InSn$_2$S$_4$ [No. 65] was studied in DFT (r2SCAN), where its resistivity times mean free path along worst axis equals 29.4 ×10⁻¹⁶ Ω m². Within DFT (r2SCAN), LuNiGa$_2$ [No. 63] is found to have a resistivity times mean free path along worst axis of 22.0 ×10⁻¹⁶ Ω m². Within DFT (r2SCAN), Ti4SbAs2P [P-3m1] is found to have a resistivity times mean free path along worst axis of 71.2 ×10⁻¹⁶ Ω m². Within DFT (r2SCAN), HfV$_4$Ru$_5$ [No. 123] is found to have a resistivity times mean free path along worst axis of 36.0 ×10⁻¹⁶ Ω m². Within DFT (r2SCAN), YAmN2 [R-3m] is found to have a resistivity times mean free path along worst axis of 50.4 ×10⁻¹⁶ Ω m² and a spin polarisation of current of 99 %. MgNi6Zn5 [Immm] was studied in DFT (r2SCAN), where its resistivity times mean free path along worst axis equals 16.6 ×10⁻¹⁶ Ω m². Within DFT (r2SCAN), Mg$_2$ZrPd$_2$ [No. 65] is found to have a resistivity times mean free path along worst axis of 11.5 ×10⁻¹⁶ Ω m². Within DFT (r2SCAN), Ag$_4$In$_5$Ga$_2$ [No. 2] is found to have a resistivity times mean free path along worst axis of 15.4 ×10⁻¹⁶ Ω m².